Simulation summary

potassium cadmium tin sulfide (K2CdSnS4) in I-42m, No. 121; r²SCAN; atomic volume: 26 Å³ per atom
Ni-Au-Cu compound Ni2AuCu in P4/mmm, No. 123; HSE (remark: doubtful; without LO-TO splitting); ω_max(Γ): 211 cm^-1
cobalt nitride (Co2N) in Pnnm, No. 58, +5.4% shear deformation between [001] and [100]; r²SCAN; softest optical mode frequency at q = 0 (negative if unstable): 121.6 cm^-1
Li-Zn-Ga-Al compound LiZn2GaAl in I-4m2, No. 119; r2SCAN+SOC; formation energy from the elements: 0.0 eV/atom